Ni$_3$Al (space group Pm$\bar{3}$m), V_Al–He complex, He in 12-fold Ni coordination / r²SCAN (remark: run without spin, though r2SCAN would give the crystal moments) / minimum He-Ni distance 2.51 Å / He offset from the closest perfect-lattice Al position (a vacancy) 0.00 Å